- Ta2SnO6 (C2/c): HSE06 a-axis length 17.27 Å, lattice constant b 4.866 Å, unit-cell parameter c 5.566 Å, theoretical density 8.188 g/cm³, average distance from each atom to its closest neighbor 1.929 Å, conventional-cell β 91.59 °
- C<sub>4</sub>H<sub>8</sub>N<sub>2</sub>O<sub>2</sub>Se (P-1), -1% (010) biaxial strain: HSE06+D3 a-axis length 5.837 Å, lattice constant b 7.175 Å, unit-cell parameter c 8.586 Å, theoretical density 1.942 g/cm³, average distance from each atom to its closest neighbor 1.168 Å, shortest bond length from Se to its first coordination sphere 1.888 Å
- Ru<sub>3</sub>CoCu<sub>6</sub>Al<sub>2</sub> (Cm), +1.5% strain applied along the [010] axis: PBEsol a-axis length 13.39 Å, lattice constant b 4.027 Å, unit-cell parameter c 6.108 Å, theoretical density 9.005 g/cm³, average distance from each atom to its closest neighbor 2.461 Å, shortest bond length from Cu to its first coordination sphere 2.421 Å
- SnGe<sub>3</sub>Si<sub>10</sub> (R3m), -1% (0001) biaxial strain: r2SCAN a-axis length 3.887 Å, unit-cell parameter c 67.98 Å, theoretical density 3.458 g/cm³, average distance from each atom to its closest neighbor 2.379 Å, shortest bond length from Ge to its first coordination sphere 2.377 Å, distance from Ge to its farthest first-shell neighbor 2.520 Å